First-principles data

Within DD-PBE0 on HSE06 geometries, Ga-site Ca next to N-site P in GaN (gallium mononitride) (charge 0, spin 1/2, about C3v symmetry, nucleus: Ga with 4 N at 1.91 to 2.01 Å, 5.11 Å from the atom with the most spin, mean of 3 alike) is found to have a quadrupole coupling eQVzz/h of ⁶⁹Ga of 13.7 MHz and a net spin on the atom (in its Voronoi cell) of 0.001 electrons. Ga-site Ca in β-gallium sesquioxide (C2/m, monoclinic) (charge 0, spin 1/2, on the Ga site with 6 O at a mean 2.00 Å, about C1 symmetry, nucleus: Ga with 6 O at 1.94 to 2.07 Å, 2.07 Å from the atom with the most spin) was studied in PBEsol on HSE06 geometries, where its quadrupole coupling eQVzz/h of ⁶⁹Ga equals 10.3 MHz and its net spin on the atom (in its Voronoi cell) equals -0.004 electrons. Within DD-PBE0 on HSE06 geometries, Si-site Ga in 3C-carborundum (3C polytype, charge 0, spin 1/2, about C3v symmetry, nucleus: Ga with 4 C at 1.98 to 2.11 Å, part of the defect, 2.11 Å from the atom with the most spin) is found to have a quadrupole coupling eQVzz/h of ⁶⁹Ga of 42.5 MHz and a net spin on the atom (in its Voronoi cell) of 0.035 electrons.